Computed values

Cd₂SrCl₆ (P3̄1m, No. 162); r2SCAN+rVV10; formation energy per atom: -1.90 eV per atom
Tc₇MoZr₂Sc₂ (R3m, No. 160); r2SCAN; formation energy per atom: -0.30 eV per atom
KBCN (Cc); r2SCAN; formation energy per atom: -0.12 eV per atom
beta-NaFeO2-type zinc germanium nitride; r2SCAN+rVV10; formation energy per atom: -0.40 eV per atom